DFT results

SiC (carborundum) (space group #186), F interstitial at the Si-core 30° basal Shockley partial dislocation, 4H polytype, Burgers vector 1/3⟨1-100⟩, line along ⟨11-20⟩, glide plane (0001), core structure: glide set, with its core atoms paired along the line, one defect per 12.3 Å of line by HSE06 on r2SCAN geometries (remark: not checked against measurements) → thermodynamically stable defect charge state at the core, midgap Fermi level 1 e, ground-state charge of the defect in bulk material away from the dislocation, E_F at the middle of the band gap -1 e, (+1/0) transition level above the bulk valence band maximum for the defect at the dislocation core 1.87 eV, charge transition level ε(+1/-1) in the bulk, relative to the VBM 0.96 eV
Si (elemental silicon) (space group #227), substitutional Rh on the Si site at a perfect 60° dislocation, Burgers vector 1/2⟨110⟩, line along ⟨110⟩, glide plane (111), core structure: glide set, with a 5/7 ring and its core atoms paired along the line, one defect per 15.4 Å of line by HSE06 on r2SCAN geometries (remark: not checked against measurements) → thermodynamically stable defect charge state at the core, midgap Fermi level -1 e, ground-state charge of the defect in bulk material away from the dislocation, E_F at the middle of the band gap 1 e, (0/-1) transition level above the bulk valence band maximum for the defect at the dislocation core 0.53 eV, charge transition level ε(+1/0) in the bulk, relative to the VBM 0.59 eV, charge transition level ε(0/-1) in the bulk, relative to the VBM 0.88 eV